{"formula": "ilmenite CdTiO3", "sg": "R-3", "xc": "DFT-PBEsol", "remark": "doubtful", "m_h* (harmonic average over directions) [m₀]": 1.430}
{"formula": "CaC2-type BaO2", "xc": "optB88-vdW", "m_h* (harmonic average over directions) [m₀]": 3.105}
{"formula": "CuGaO4Si", "sg": "No. 24", "case": "at 3 GPa", "xc": "DFT (r2SCAN)", "remark": "doubtful", "m_h* (harmonic average over directions) [m₀]": 8.009}
{"formula": "Mo3O12W", "sg": "No. 6", "xc": "rVV10", "m_h* (harmonic average over directions) [m₀]": 1.780}
{"formula": "YAl3O6", "sg": "C2/m", "xc": "DFT (LDA)", "remark": "doubtful", "m_h* (harmonic average over directions) [m₀]": 1.774}
{"formula": "ZrHfO4", "sg": "P21/c", "case": "on the lattice of ZrTiO4", "xc": "DFT (r2SCAN)", "m_h* (harmonic average over directions) [m₀]": 2.707}
{"formula": "InN4Sc3", "sg": "No. 221", "case": "biaxially strained by -1.6% in the (001) plane", "xc": "mBJ", "m_h* (harmonic average over directions) [m₀]": 0.586}
{"formula": "LaNbO4", "sg": "No. 65", "case": "at 1.5 GPa", "xc": "DFT-PBE", "m_h* (harmonic average over directions) [m₀]": 1.303}
{"formula": "LaO9Y5", "sg": "No. 8", "xc": "DFT (LDA)", "remark": "doubtful", "m_h* (harmonic average over directions) [m₀]": 3.548}
{"formula": "Al4S2SeTe", "sg": "No. 156", "case": "at 3 GPa", "xc": "rVV10", "m_h* (harmonic average over directions) [m₀]": 0.310}
{"formula": "AlGaP2", "sg": "No. 156", "xc": "DFT (LDA)", "m_h* (harmonic average over directions) [m₀]": 0.310}
{"formula": "GeSSeZn", "sg": "No. 187", "xc": "DFT (LDA)", "m_h* (harmonic average over directions) [m₀]": 0.642}
{"formula": "PtS4Sn", "sg": "No. 10", "xc": "rev-vdW-DF2", "m_h* (harmonic average over directions) [m₀]": 0.441}
{"formula": "CuNbO3", "sg": "No. 167", "case": "-2.4% strain applied along the [1-100] axis", "xc": "DFT (LDA)", "m_h* (harmonic average over directions) [m₀]": 1.685, "E_strain [meV atom⁻¹]": 1.584, "uniaxial stress (+ tensile, − compressive) [GPa]": -2.227}
{"formula": "GeN8Si5", "sg": "No. 6", "case": "+1.5% biaxial strain in (001), no Poisson relaxation", "xc": "DFT-PBE", "m_h* (harmonic average over directions) [m₀]": 1.097, "mean in-plane stress σ_∥ (positive = tensile) [GPa]": 7.561}
{"formula": "AlLa2O6Y", "sg": "No. 148", "xc": "DFT-PBEsol", "m_h* (harmonic average over directions) [m₀]": 1.425}